Simulation summary

Formula, Space group, System, Functional, Result
MnCo3Ga2, "P-3m1, #164", "neutral Co-on-Ga antisite (Co(Ga)) (site 1 of 3), 36-site supercell, all Δμ = 0 relative to the elemental phases", r2SCAN+rVV10, formation energy 0.49 eV
Ni3CuAl4, "Im-3m, #229", -, HSE06, density of states within about 0.4 eV of the Fermi level 0.253 states/eV per atom